## Mg2Cd3S3Se2 in No. 160, (11-20) surface plane, 4.1 Å thick layer
GGA-PBEsol results
E_surf: 0.38 J/m2

## Zr2InAl in I-4m2, (100) surface, 8.3 Å film
HSE results
remark: doubtful: it includes the strain energy of another functional's geometry
E_surf: 1.74 J/m2

## TaCu2 in No. 191, (11-20) surface plane, 8.4 Å thick layer
HSE results
remark: doubtful: it includes the strain energy of another functional's geometry
E_surf: 2.39 J/m2

## ScTiIrNi in No. 216, (1 1 0) surface plane, 10.9 Å thick layer
GGA-PBEsol results
E_surf: 1.64 J/m2

## Ag4Cu in No. 15, (1 1 0) surface plane, 8.7 Å thick layer
EAM (force field) results
E_surf: 1.14 J/m2

## Mg8Pd2Sn3 in No. 65, (1 0 0) surface plane, 4.3 Å thick layer
optB86b-vdW results
remark: doubtful: it includes the strain energy of another functional's geometry
E_surf: 0.69 J/m2

## MnCu2Ga in Fm-3m, (110) surface, 6.2 Å film
HSE results
remark: doubtful: it includes the strain energy of another functional's geometry
E_surf: 1.19 J/m2

## CoAs2O6 in P-31m, (10-11) surface, 12.1 Å film
r²SCAN results
remark: not the ground state
E_surf: 1.02 J/m2